DFT results

## adsorbed CH2NH on Al-terminated θ-CuAl2(001)
rev-vdW-DF2 results
d_min(C–Al), adsorbate C to surface Al: 2.03 Å
d_min(N–Al), adsorbate N to surface Al: 1.97 Å
intra-adsorbate C–H bond length: 1.10 Å
intra-adsorbate C–N bond length: 1.51 Å
intra-adsorbate N–H bond length: 1.03 Å

## CH3C(CH)CH2 adsorbate on the Al/Sc-terminated Al3Sc(111) facet
rev-vdW-DF2 results
d_min(C–Al), adsorbate C to surface Al: 2.04 Å
d_min(C–Sc), adsorbate C to surface Sc: 2.41 Å
longest C-C bond length in the adsorbate: 1.50 Å